DFT results

Task: estimate the DFT-PBE result for TaAlBa2O6 (Fm-3m, no. 225).
Answer: K_0 160 GPa

Task: estimate the DFT-r2SCAN result for ZnIr2La2 (Immm, no. 71).
Answer: K_0 108 GPa

Q: What does DFT-r2SCAN give for Th3C (Immm, no. 71)?
A: The K_0 is 58 GPa.

Task: estimate the r2SCAN+rVV10 result for cubic BiK3.
Answer: K_0 14 GPa

Q: What does r2SCAN+U give for CoAuO2 (P63/mmc)?
A: The K_0 is 212 GPa.

Q: What does DFT-PBE give for LaHf2TaN5 (Cmcm)?
A: The K_0 is 214 GPa.

Task: estimate the r2SCAN+rVV10 result for Re3KO2N4 (Cm, no. 8).
Answer: K_0 77 GPa

Task: estimate the DFT-r2SCAN result for V3Ta2B4 (Immm, no. 71).
Answer: K_0 276 GPa

Q: What does r2SCAN+rVV10 give for CoNa2Se2 (Ibam, no. 72)?
A: The K_0 is 33 GPa.

Q: What does DFT-r2SCAN give for RhAsS (Pca21)?
A: The K_0 is 155 GPa.

Q: What does r2SCAN+rVV10 give for lanarkite-type MoPb2O5?
A: The K_0 is 40 GPa.

Task: estimate the DFT-r2SCAN result for NiEuAs (P6_3/mmc, no. 194).
Answer: K_0 83 GPa

Task: estimate the DFT-r2SCAN result for Cd2PdSr (Cmcm, no. 63).
Answer: K_0 49 GPa

Q: What does DFT-r2SCAN give for AlBe2B2 (I4/mmm, no. 139)?
A: The K_0 is 164 GPa.

Task: estimate the DFT-PBE result for TiCrS2 (P-3m1, no. 164).
Answer: K_0 85 GPa

Task: estimate the DFT-r2SCAN result for half-Heusler LiZnAs (F-43m).
Answer: K_0 61 GPa

Q: What does r2SCAN+rVV10 give for K2AgBi (Cmcm)?
A: The K_0 is 19 GPa.

Task: estimate the DFT-r2SCAN result for Ac2Ra3O6 (P-3m1, no. 164).
Answer: K_0 83 GPa

Q: What does r2SCAN+rVV10 give for NaB3O5 (P21/c)?
A: The K_0 is 55 GPa.

Q: What does DFT-r2SCAN give for OsCo3YB4 (Pc, no. 7) (spin polarization neglected)?
A: The K_0 is 238 GPa.

Task: estimate the DFT-r2SCAN result for Rh2FeSn (I4/mmm).
Answer: K_0 200 GPa

Q: What does DFT-r2SCAN give for Ga4Au3IrLa2 (P4mm, no. 99)?
A: The K_0 is 108 GPa.

Q: What does r2SCAN+rVV10 give for AuPtCe (C2/m, no. 12)?
A: The K_0 is 107 GPa.

Q: What does DFT-r2SCAN give for Bi2AuGd3La3 (P-62m, no. 189)?
A: The K_0 is 54 GPa.

Task: estimate the r2SCAN+rVV10 result for PbTlSbO3 (P-1, no. 2).
Answer: K_0 29 GPa

Task: estimate the DFT-PBE result for NaBF4 (P3_121, no. 152).
Answer: K_0 12 GPa

Task: estimate the DFT-r2SCAN result for LaTi2PtAl5 (P4mm).
Answer: K_0 108 GPa

Q: What does DFT-PBE give for alpha-quartz GeO2 (P3_121, no. 152)?
A: The K_0 is 38 GPa.
Experimentally, it has a bulk modulus of 30.5 GPa (quartz).

Q: What does DFT-r2SCAN give for Ba2Ga2Rh2F3 (P4/nmm)?
A: The K_0 is 74 GPa.

Q: What does DFT-r2SCAN give for Pb3Eu (Pm-3m, no. 221)?
A: The K_0 is 43 GPa.

Task: estimate the DFT-r2SCAN result for Gd2NiIr3Si4 (P-4m2).
Answer: K_0 172 GPa

Task: estimate the DFT-r2SCAN result for NbPtSe2 (P6_3/mmc, no. 194).
Answer: K_0 111 GPa